DFT results

At the LAK on r2SCAN geometries level, an O atom (bonded to 4 Zn; 3.86 Å from the defect) at interstitial H (charge -1; as a hydroxyl; nearest metals Zn at 2.2 Å, Zn at 2.7 Å, In at 2.7 Å, Zn at 2.7 Å and Zn at 2.8 Å) in amorphous multicomponent oxide with In, Ga and Zn cations in a mole ratio of 1:1:4 (remark: such values missed their lab check; a learned potential made the glass; it may ionize in a larger cell; metals trap two of the electrons, and in HSE06 such forms are almost never as stable as charge +1) shows a C_Q(¹⁷O) of -1.49 MHz.

At the HSE06 on r2SCAN geometries level, an O atom (bonded to 2 In and 2 Zn; 3.69 Å from the defect) at an O vacancy (charge +2; the missing O was bonded to 2 In, 1 Ga and 1 Zn; nearest metals In at 2.1 Å, In at 2.3 Å, Ga at 2.4 Å, Zn at 2.9 Å and Ga at 3.3 Å) in amorphous In-Ga-Zn oxide (In:Ga:Zn = 3:1:2) (remark: such values missed their lab check; a learned potential made the glass; includes a lasting rearrangement of the glass) shows a C_Q(¹⁷O) of 2.41 MHz.

At the DFT-r2SCAN level, an O atom (bonded to 2 Ga and 1 Zn; 3.42 Å from the defect) at an O vacancy (charge +2; the missing O was bonded to 1 Ga and 2 Zn; nearest metals Zn at 1.9 Å, Ga at 2.1 Å, Zn at 2.6 Å, Zn at 2.8 Å and Zn at 3.3 Å) in non-crystalline InGaZnO4 (remark: such values missed their lab check; a learned potential made the glass) shows a C_Q(¹⁷O) of 4.68 MHz and a quadrupole asymmetry parameter η of 0.64.

According to DFT-r2SCAN, an O atom (bonded to 3 Ga; 3.29 Å from the defect) (the lower in coupling of 2 such) at interstitial H (charge -1; as a hydroxyl; nearest metals Ga at 2.2 Å, Ga at 2.7 Å, Ga at 3.0 Å, Ga at 3.2 Å and Ga at 3.3 Å) in amorphous Ga2O3 (remark: such values missed their lab check; a learned potential made the glass; metals trap two of the electrons, and in HSE06 such forms are almost never as stable as charge +1; includes a lasting rearrangement of the glass) has a C_Q(¹⁷O) of 5.97 MHz and a quadrupole asymmetry parameter η of 0.30.

According to DFT-r2SCAN, an O atom (bonded to 3 Ga; 3.50 Å from the defect) at interstitial H (charge +1; as a hydroxyl; nearest metals Ga at 2.4 Å, In at 2.7 Å, In at 2.8 Å, Ga at 3.1 Å and Ga at 3.3 Å) in amorphous In-Ga oxide (In:Ga = 1:1) (remark: such values missed their lab check; a learned potential made the glass) has a C_Q(¹⁷O) of 5.94 MHz and a quadrupole asymmetry parameter η of 0.22.

According to r2SCAN with semicore states, an O atom (bonded to 1 In, 1 Ga and 1 Zn at 1.82 to 2.05 Å) in amorphous multicomponent oxide with In, Ga and Zn cations in a mole ratio of 2:1:3 (quenched, defect-free, sample ID 1) (remark: such values missed their lab check; a learned potential made the glass) has a C_Q(¹⁷O) of 4.64 MHz.

According to HSE06 on r2SCAN geometries, an O atom (of a hydroxyl; neighbours Zn at 1.91 Å (which has 5 O), Ga at 2.02 Å (5 O); H at 0.967 Å; 0.97 Å from the defect) at interstitial H (charge -1; as a hydroxyl; nearest metals Zn at 2.3 Å, Ga at 2.4 Å, Zn at 2.9 Å, In at 2.9 Å and Ga at 3.0 Å) in amorphous multicomponent oxide with In, Ga and Zn cations in a mole ratio of 1:2:1 (remark: such values missed their lab check; a learned potential made the glass; metals trap two of the electrons, and in HSE06 such forms are almost never as stable as charge +1; includes a lasting rearrangement of the glass) has a C_Q(¹⁷O) of -7.23 MHz and a quadrupole asymmetry parameter η of 0.61.

At the LAK on r2SCAN geometries level, an O atom (bonded to 1 Ga and 2 Zn; 2.95 Å from the defect) at an O vacancy holding two H (charge +2; as one H on metal and a hydroxyl; the missing O was bonded to 2 Ga and 1 Zn; nearest metals Ga at 1.8 Å, Ga at 1.9 Å, Zn at 2.3 Å, Zn at 2.7 Å and Zn at 3.6 Å) in amorphous Ga-Zn oxide (Ga:Zn = 1:2) (remark: such values missed their lab check; a learned potential made the glass; the sign means little, as η is near 1) shows a C_Q(¹⁷O) of 4.41 MHz.